DFT results

ωB97M-V/SMD//B3LYP-D4 gives the oxidation of the In–As bond in the InAs cluster model In(OH)2(H2O)-AsH2 by H2O2 in aqueous solution (4 addl. explicit H2O, 1 M etchant, alt. path (not lowest found), stepwise oxidation) (remark: this method missed its lab check; probably too high, as this functional overestimates saddles with a long O-O bond; the metal has fewer neighbors than in many solids, so may react far more easily than its film; the metal may hold too few waters; ωB97M-V's barriers on metals are below measured ones) a maximum Gibbs energy rise from the reactants or any minimum to a later transition state at 25 °C of 129.2 kJ/mol.

ωB97M-V/C-PCM//B3LYP-D4 predicts that the aqueous cleavage of the Si-O bond of Si(OH)2-O in the ring Si(OH)2O(SiH2O)4 (a cluster model of SiO2) by H2F3⁻ (3 further explicit waters, etchant at 1 mol/L, associative path) (remark: this method missed its lab check) has a maximum Gibbs energy rise from the reactants or any minimum to a later transition state at 25 °C of 44.0 kJ/mol and a per-bond log10 TST rate (rate in s⁻¹) for 1 M etchant at T = 25 °C of 5.1.

LC-ωPBE-D3(BJ)/SMD//B3LYP-D4 predicts that wet-chemical Si-Si bond oxidation by aqueous peracetic acid in a SiF3-Si(OH)3 cluster representing silicon (1 M etchant, +3 explicit H2O, multi-step oxidation) (remark: this method missed its lab check) has a maximum Gibbs energy rise from the reactants or any minimum to a later transition state at 25 °C of 53.8 kJ/mol and a per-bond log10 TST rate (rate in s⁻¹) for 1 M etchant at T = 25 °C of 3.4.

ωB97M-V/C-PCM//B3LYP-D4 gives HF-induced splitting of Zr(OH)3-OZr(OH)3 (ZrO2 model cluster) at its Zr–O bond under aqueous conditions (pathway other than the lowest located, new ligand first coordinates at the metal center, 2 additional waters treated explicitly, 1 molar etchant) (remark: this method missed its lab check; the metal has fewer neighbors than in many solids, so may react far more easily than its film; the metal may hold too few waters; ωB97M-V's barriers on metals are below measured ones; forms with a further bridge, which can be much lower, were left out) a maximum Gibbs energy rise from the reactants or any minimum to a later transition state at 25 °C of 73.6 kJ/mol.

ωB97M-V/SMD//B3LYP-D4 gives the aqueous cleavage of the Si-C bond of Si(OH)2F-CH3 (a cluster model of a low-k organosilicate) by water (helped by NH3) (3 further explicit waters, etchant at 1 mol/L, associative path) (remark: this method missed its lab check) a maximum Gibbs energy rise from the reactants or any minimum to a later transition state at 25 °C of 153.8 kJ/mol, a per-bond log10 TST rate (rate in s⁻¹) for 1 M etchant at T = 25 °C of -14.1 and a log_10 of the per-bond second-order Eyring rate constant (M⁻¹ s⁻¹) at 25 °C in the dilute limit of -14.1.

r2SCAN-D4/SMD//B3LYP-D4 predicts that the aqueous-phase oxidation of Ge(OH)2F-SiH3 (a cluster representing SiGe) at the Ge-Si bond by the HO2⁻ ion (1 M etchant, +3 explicit H2O, multi-step oxidation) (remark: this method missed its lab check; another path, with a much lower barrier, may be taken instead; ωB97M-V's barriers for Ge and SiGe are far above those from measured etch rates) has a maximum Gibbs energy rise from the reactants or any minimum to a later transition state at 25 °C of 38.6 kJ/mol and a per-bond log10 TST rate (rate in s⁻¹) for 1 M etchant at T = 25 °C of 6.0.

ωB97M-V/C-PCM//B3LYP-D4 predicts that the breaking of the Si-O bond in a cluster model of SiO2, Si(OH)3-OSi(OH)2F, on reaction with HF2⁻ in the aqueous phase (3 additional explicit water molecules, 1 M etchant, associative pathway, not the lowest path found) (remark: this method missed its lab check) has a maximum Gibbs energy rise from the reactants or any minimum to a later transition state at 25 °C of 40.0 kJ/mol.

ωB97M-V/C-PCM//B3LYP-D4 predicts that the aqueous reaction of HF with Si(NH2)2(OH)–NHSiH3 (a molecular model of silicon nitride) to cleave the Si–N linkage (no extra explicit waters, [etchant] = 1 mol/L, by an associative mechanism) (remark: this method missed its lab check; probably overstates the barrier, as another protonated group would leave first; ωB97M-V's Si-N barriers are far below those from measured etch rates) has a maximum Gibbs energy rise from the reactants or any minimum to a later transition state at 25 °C of 122.9 kJ/mol and a per-bond log10 TST rate (rate in s⁻¹) for 1 M etchant at T = 25 °C of -8.7.

ωB97M-V/C-PCM//B3LYP-D4 predicts that the aqueous cleavage of the Hf-N bond of Hf(OH)3-NHHf(OH)3 (a cluster model of the oxidised surface of a nitride of Hf) by H3PO4 (3 further explicit waters, etchant at 1 mol/L, an alternative to the lowest path found, a path on which the metal first binds the new group) (remark: this method missed its lab check; the metal has fewer neighbors than in many solids, so may react far more easily than its film; the metal may hold too few waters; ωB97M-V's barriers on metals are below measured ones; forms with a further bridge, which can be much lower, were left out) has a maximum Gibbs energy rise from the reactants or any minimum to a later transition state at 25 °C of 95.5 kJ/mol.

ωB97M-V/SMD//B3LYP-D4 gives cleavage of the Si–C bond in Si(OH)3-CH3, a molecular model of low-k organosilicate glass, by aqueous HF (1 explicit waters beyond the reactants, c(etchant) = 1 mol/L, associative) (remark: this method missed its lab check) a maximum Gibbs energy rise from the reactants or any minimum to a later transition state at 25 °C of 163.1 kJ/mol, a per-bond log10 TST rate (rate in s⁻¹) for 1 M etchant at T = 25 °C of -15.8 and a log_10 of the per-bond second-order Eyring rate constant (M⁻¹ s⁻¹) at 25 °C in the dilute limit of -15.8.

ωB97M-V/SMD//B3LYP-D4 predicts that the aqueous cleavage of the Si-N bond of Si(SiH3)2(NH2)-NHSiH3 (a cluster model of silicon-rich nitride) by water (+3 explicit H2O, pure H2O, associative) (remark: this method missed its lab check; ωB97M-V's Si-N barriers are far below those from measured etch rates) has a maximum Gibbs energy rise from the reactants or any minimum to a later transition state at 25 °C of 77.8 kJ/mol and a common logarithm of the transition-state theory (TST) rate per bond per second in pure water at 25 °C of -0.8.

PBE0-D3(BJ)/SMD//B3LYP-D4 predicts that the breaking of the Ge-O bond in a cluster model of GeO2, Ge(OH)F2-OGe(OH)3, on reaction with HF2⁻ in the aqueous phase (3 additional explicit water molecules, 1 M etchant, associative pathway, not the lowest path found) (remark: this method missed its lab check) has a maximum Gibbs energy rise from the reactants or any minimum to a later transition state at 25 °C of 34.2 kJ/mol.

LC-ωPBE-D3(BJ)/SMD//B3LYP-D4 gives the aqueous cleavage of the Ge-H bond of Ge(GeH3)3-H (a cluster model of germanium) by HF2⁻ with NH4⁺ (3 further explicit waters, etchant at 1 mol/L, its parts already together, direct path with no adduct) (remark: this method missed its lab check; ωB97M-V's barriers for Ge and SiGe are far above those from measured etch rates) a maximum Gibbs energy rise from the reactants or any minimum to a later transition state at 25 °C of 135.9 kJ/mol and a log₁₀(k_TST/s⁻¹) per bond (25 °C, [preassociated etchant] = 1 M) of -11.0.

PBE0-D3(BJ)/SMD//B3LYP-D4 gives the aqueous cleavage of the Si-O bond of Si(OH)3-OB(OH)2 (a cluster model of borosilicate glass) by HF with H3PO4 (3 further explicit waters, etchant at 1 mol/L, its parts already together, an alternative to the lowest path found, associative path) (remark: this method missed its lab check) a maximum Gibbs energy rise from the reactants or any minimum to a later transition state at 25 °C of 62.4 kJ/mol.

r2SCAN-D4/SMD//B3LYP-D4 predicts that the aqueous cleavage of the Ge-Ge bond of GeH3-GeH3 (a cluster model of germanium) by HF2⁻ with NH4⁺ (3 further explicit waters, etchant at 1 mol/L, its parts already together, an alternative to the lowest path found, direct path with no adduct) (remark: this method missed its lab check; rough, as a constrained structure stands in for a saddle; ωB97M-V's barriers for Ge and SiGe are far above those from measured etch rates) has a maximum Gibbs energy rise from the reactants or any minimum to a later transition state at 25 °C of 148.2 kJ/mol.

PBE0-D3(BJ)/SMD//B3LYP-D4 predicts that the aqueous cleavage of the Ga-O bond of Ga(OH)2(H2O)-OZn(OH)(H2O)2 (a cluster model of an oxide of In, Ga, Zn or Sn, such as IGZO or ITO) by acid hydrolysis with H3O⁺ (3 further explicit waters, etchant at 1 mol/L, hydrolysis) (remark: this method missed its lab check; the metal has fewer neighbors than in many solids, so may react far more easily than its film; the metal may hold too few waters; ωB97M-V's barriers on metals are below measured ones; forms with a further bridge, which can be much lower, were left out) has a maximum Gibbs energy rise from the reactants or any minimum to a later transition state at 25 °C of 70.4 kJ/mol and a per-bond log10 TST rate (rate in s⁻¹) for 1 M etchant at T = 25 °C of 0.5.

ωB97M-V/C-PCM//B3LYP-D4 predicts that the rupture of the Ti–N linkage of TiF3-NHTi(OH)3, a molecular model of the oxidised titanium nitride surface, by the F⁻ anion in aqueous medium (with 3 extra explicit water molecules and 1 M etchant, route where the new group first attaches to the metal) (remark: this method missed its lab check; the metal has fewer neighbors than in many solids, so may react far more easily than its film; the metal may hold too few waters; ωB97M-V's barriers on metals are below measured ones; forms with a further bridge, which can be much lower, were left out) has a maximum Gibbs energy rise from the reactants or any minimum to a later transition state at 25 °C of 37.1 kJ/mol and a per-bond log10 TST rate (rate in s⁻¹) for 1 M etchant at T = 25 °C of 6.3.

ωB97M-V/C-PCM//B3LYP-D4 gives the aqueous cleavage of the Al-N bond of Al(OH)2(H2O)-NH2 (a cluster model of AlN) by OH⁻ (3 further explicit waters, etchant at 1 mol/L, hydrolysis) (remark: this method missed its lab check; the metal has fewer neighbors than in many solids, so may react far more easily than its film; the metal may hold too few waters; ωB97M-V's barriers on metals are below measured ones) a maximum Gibbs energy rise from the reactants or any minimum to a later transition state at 25 °C of 0.0 kJ/mol and a per-bond log10 TST rate (rate in s⁻¹) for 1 M etchant at T = 25 °C of 12.8.

PBE0-D3(BJ)/SMD//B3LYP-D4 predicts that the Si-N cleavage reaction in silicon nitride wet etching by aqueous OH⁻ (model cluster SiF3-NHSi(NH2)3) (1 M etchant, 3 more waters treated explicitly, associative channel) (remark: this method missed its lab check; ωB97M-V's Si-N barriers are far below those from measured etch rates) has a maximum Gibbs energy rise from the reactants or any minimum to a later transition state at 25 °C of 53.1 kJ/mol and a per-bond log10 TST rate (rate in s⁻¹) for 1 M etchant at T = 25 °C of 3.5.

r2SCAN-D4/SMD//B3LYP-D4 gives the aqueous cleavage of the Si-N bond of Si(NHSiH3)(NH2)2-NH2 (a cluster model of silicon nitride) by water (helped by NH3) (3 further explicit waters, etchant at 1 mol/L, associative path) (remark: this method missed its lab check; ωB97M-V's Si-N barriers are far below those from measured etch rates) a maximum Gibbs energy rise from the reactants or any minimum to a later transition state at 25 °C of 50.1 kJ/mol and a per-bond log10 TST rate (rate in s⁻¹) for 1 M etchant at T = 25 °C of 4.0.

LC-ωPBE-D3(BJ)/SMD//B3LYP-D4 gives the aqueous cleavage of the Si-N bond of Si(NHSiH3)2(NH2)-NH2 (a cluster model of silicon nitride) by HF (3 further explicit waters, etchant at 1 mol/L, an alternative to the lowest path found, associative path) (remark: this method missed its lab check; ωB97M-V's Si-N barriers are far below those from measured etch rates) a maximum Gibbs energy rise from the reactants or any minimum to a later transition state at 25 °C of 26.4 kJ/mol.

r2SCAN-D4/SMD//B3LYP-D4 gives Si-H scission by F⁻(aq) (SiGeSn model cluster: Si(SiH3)(SnH3)(OH)-H) (1 M etchant, 3 more waters treated explicitly, associative channel) (remark: this method missed its lab check) a maximum Gibbs energy rise from the reactants or any minimum to a later transition state at 25 °C of 63.9 kJ/mol and a per-bond log10 TST rate (rate in s⁻¹) for 1 M etchant at T = 25 °C of 1.6.

PBE0-D3(BJ)/SMD//B3LYP-D4 predicts that acidic Sc–O hydrolysis (cluster: ScF2(H2O)-OSc(OH)2(H2O), model for: Sc2O3, etchant: aq. H3O⁺) (extra explicit H2O: 3, etchant: 1 mol/L, reaction type: hydrolysis) (remark: this method missed its lab check; the metal has fewer neighbors than in many solids, so may react far more easily than its film; the metal may hold too few waters; ωB97M-V's barriers on metals are below measured ones; forms with a further bridge, which can be much lower, were left out) has a maximum Gibbs energy rise from the reactants or any minimum to a later transition state at 25 °C of 41.8 kJ/mol and a per-bond log10 TST rate (rate in s⁻¹) for 1 M etchant at T = 25 °C of 5.5.

PBE0-D3(BJ)/SMD//B3LYP-D4 predicts that the oxidation of the Ge–Si bond in SiGe (modeled as a Ge(SiH3)3-SiH3 cluster) by H2O2 together with F⁻ in aqueous solution (1 mol dm⁻³ preassociated etchant, 3 further water molecules treated explicitly, oxidation in more than one elementary step) (remark: this method missed its lab check; ωB97M-V's barriers for Ge and SiGe are far above those from measured etch rates) has a maximum Gibbs energy rise from the reactants or any minimum to a later transition state at 25 °C of 84.8 kJ/mol and a log₁₀(k_TST/s⁻¹) per bond (25 °C, [preassociated etchant] = 1 M) of -2.1.